| Crystal | Space group | System | Theory | Result |
|---|---|---|---|---|
| Mn₂Ca₂N | P4/mmm | - | PBEsol | density of states within about 0.4 eV of the Fermi energy 0.840 states/eV per atom |
| lithium nitridoferrate(III) (Li₃FeN₂) | Ibam | +5.4% shear strain between [001] and [100] | PBE | density of states within about 0.4 eV of the Fermi energy 0.355 states/eV per atom; electron spin polarization in an energy window around E_F -39.68 %; largest on-site spin moment 0.802 μB; energy relative to the unstrained structure 4.310 meV/atom; τ 2.890 GPa |
| FeMn₃La₄Si₄ | Pmm2 | - | PW91 | density of states within about 0.4 eV of the Fermi energy 0.822 states/eV per atom; electron spin polarization in an energy window around E_F -37.73 %; largest on-site spin moment 2.009 μB |
| LiInIr4O8 | F-43m | -2% biaxial strain in the (001) plane | PBE | density of states within about 0.4 eV of the Fermi energy 0.304 states/eV per atom; energy relative to the unstrained structure 4.910 meV/atom; avg. in-plane stress (+ = tension) -2.948 GPa |